Computed values

| formula | space group | system | method | remark | result |
|---|---|---|---|---|---|
| rhombohedral RbAu3Si | R3 | - | HSE06 | - | theoretical largest gap near EF 0.290 eV; theoretical energy gap between occupied and unoccupied states 0.290 eV |
| Pr2NBi | P4/nmm | (100) surface, 4.6 Å film | PBEsol+SOC | - | DOS near EF (about ±0.2 eV) 3.478 states/eV per atom; largest on-site spin moment 1.883 Bohr magnetons; maximum magnitude of the site-projected orbital moment 1.563 Bohr magnetons |
| Hf3Ge | P1 | neutral Ge vacancy, 32-atom cell, Ge-rich | r²SCAN | - | E_form 3.97 eV |
| hexagonal Sc3NiPtCu3 | P-62c | - | LDA | doubtful: it includes the strain energy of another functional's geometry | formation energy from the elements -0.39 eV/atom |
| 4H-niobium(IV) selenide | P-6m2 | phosphorus-on-selenium substitution (P_Se) (site 1 of 4), 1 in 24 | TM | doubtful: it includes the strain energy of another functional's geometry | energy of substitution 1.47 eV |
| Ti2SnO6 | P-31m | - | HISS+SOC | - | theoretical band gap 4.35 eV |
| monoclinic Ni7RhPd2 | C2 | - | r²SCAN | - | mean bond length at the Rh site for 12-fold coordination 2.545 Å; mean bond length at the Ni site for 12-fold coordination 2.556 Å |
| monoclinic Sr2Ni2As2N | C2/m | germanium-on-arsenic substitution (Ge_As), 1 in 8 | MACE-MPA-0 (machine-learned potential) | - | energy of substitution 0.49 eV |
| orthorhombic Ru5CuAl6 | Immm | neutral oxygen interstitial defect (O_i), 24-atom cell, from the pure elements | PBEsol | - | E_form -0.63 eV |
| trigonal RuCoCu | P-3m1 | (10-10) slab, 4.5 Å film | HSE06 | doubtful: the run may have ended in a false, metastable or unconverged electronic or spin state | DOS near EF (about ±0.2 eV) 0.415 states/eV per atom; electron spin polarization in an energy window around EF -12.10 % |
| orthorhombic ordered In0.2Ga0.2Al0.6Sb | Imm2 | (010) slab, 6.6 Å film | r²SCAN | - | surface formation energy 0.62 J/m² |
| cubic TiCo | Pm-3m | lithium-on-cobalt substitution (Li_Co), 1 in 16 | r²SCAN | - | DOS near EF (about ±0.4 eV) 0.657 states/eV per atom; electron spin polarization in an energy window around EF 59.42 %; largest on-site spin moment 1.310 Bohr magnetons |
| tetragonal cadmium indium oxide (CdIn2O4) | I41/amd | - | r²SCAN | - | theoretical largest gap near EF 1.532 eV; theoretical energy gap between occupied and unoccupied states 1.532 eV |
| Ca3CoMnO6 | R-3c | neutral Co vacancy, 44-atom cell | r2SCAN+rVV10 | - | total magnetization of the cell 23 Bohr magnetons; largest on-site spin moment 2.870 Bohr magnetons |
| monoclinic ordered In0.5Ga0.5S | P21/m | - | HSE06 | - | unit-cell parameter a 6.930 Å; b 3.720 Å; length of lattice vector c 9.585 Å; D_calc 3.544 g/cm3; average distance from each atom to its closest neighbor 2.373 Å; β (conventional cell) 109.4 ° |
| delafossite copper(I) gallium oxide | - | (10-10) slab, 4.3 Å film | vdW-DF2 | - | work function Φ 5.87 eV |
| ZnGaAsS | R3m | - | HSE06 | - | theoretical band gap 1.83 eV |
| monoclinic AlB6N7 | C2 | silicon-on-boron substitution (Si_B) (site 3 of 3), 1 in 24 | MS1 | doubtful: it includes the strain energy of another functional's geometry | energy of substitution 4.22 eV |
| monoclinic Sc2BiTe | C2/m | - | r²SCAN | - | DOS near EF (about ±0.4 eV) 0.596 states/eV per atom; Hill-averaged shear modulus GH 36.54 GPa; E_VRH 92.08 GPa; Voigt-Reuss-Hill Poisson ratio ν_VRH 0.260; longitudinal sound velocity vl (polycrystalline) 4.095 km/s; polycrystalline transverse sound velocity 2.332 km/s |
| ordered InTe0.5S0.5 | - | 2D sheet | HSE06 | - | theoretical largest gap near EF 1.673 eV; theoretical energy gap between occupied and unoccupied states 1.673 eV |
| Hf2TaSi2 | - | slab cut parallel to the (100) plane, about 14 Å thick (on the ordered crystal's own axes), with Zr for the outermost Hf | PBEsol | - | average distance from each atom to its closest neighbor 2.565 Å; thickness t measured between outermost atomic centres 12.34 Å; first-neighbor distance from a substitutional site to the film's host atoms 2.679 Å |
| hexagonal YRh2Sn | P63/mmc | - | BEEF-vdW | - | DOS near EF (about ±0.4 eV) 0.735 states/eV per atom |
| orthorhombic TiSnS2Se2 | Imm2 | - | PET-OMat-S (machine-learned potential) | without LO-TO splitting | ω_max(Γ) 328 cm⁻¹ |
| rhombohedral ordered GaP0.125As0.5Sb0.375 | R3m | neutral antimony vacancy (V_Sb) (site 2 of 3), 48-atom cell, from the pure elements | vdW-DF2 | doubtful: it includes the strain energy of another functional's geometry | E_form 0.16 eV |
| Zn3Se2Te | P3m1 | - | SCAN+rVV10 | - | theoretical largest gap near EF 0.789 eV; theoretical energy gap between occupied and unoccupied states 0.789 eV |
| monoclinic CrTe2I | C2/m | 2D sheet, 1 layer | HSE06+D3(BJ) | doubtful | electron effective mass 0.73 m0 |
| Sr2PbGe2 | Cmmm | neutral Ge-on-Pb antisite, 30-atom cell | r²SCAN | - | DOS near EF (about ±0.4 eV) 0.351 states/eV per atom |
| Co2TiO4 | Imma | neutral Ti-on-Co antisite (4-fold site), 28-atom cell | r²SCAN | not the ground state; doubtful | total magnetization of the cell 19 Bohr magnetons |
| monoclinic AuAsO4 | C2/c | - | N12 | doubtful: it relaxed to a cell whose proportions differ from the given one's by over 8% | electron effective mass 2.33 m0 |
| monoclinic Ta4Mo3 | C2/m | - | SevenNet-l3i5 (machine-learned potential) | - | V/N 17.1 A^3/atom |
| Ga7AlAs8 | Cmm2 | C substituting for As (site 1 of 4), 1 in 16 | r²SCAN | doubtful | energy of substitution 2.60 eV |
| Zr2RuPd | P4/mmm | neutral Ru-on-Zr antisite, 32-atom cell, from the pure elements | r²SCAN | - | E_form 1.01 eV |